Calculated properties

HSE06 hybrid DFT predicts that hexagonal YSrRbF6 (space group P-6, No. 174) has a magnetic moment of 0.0 μB/atom.
DFT (PBE) gives tetragonal BiHfMg (space group P4/nmm, No. 129) a magnetic moment of 0.0 μB/atom.
r2SCAN meta-GGA gives PtRh2O4 (space group P2/m) a magnetic moment of 0.0 μB/atom.
r2SCAN meta-GGA predicts that cubic Sr3AsCl3 (space group Pm-3m, No. 221) has a magnetic moment of 0.0 μB/atom.
r2SCAN meta-GGA predicts that LiTmAg3Al (space group R3m) (remark: 4f moments left out) has a magnetic moment of 0.0 μB/atom.
r2SCAN meta-GGA predicts that orthorhombic beryllium oxide (space group Pnnm, No. 58) has a magnetic moment of 0.0 μB/atom.
r2SCAN meta-GGA predicts that monoclinic WBaRa2O6 (space group C2/m, No. 12) has a magnetic moment of 0.0 μB/atom.
DFT (PBE) gives LiMgFeF6 (space group P42nm) a magnetic moment of 0.0 μB/atom.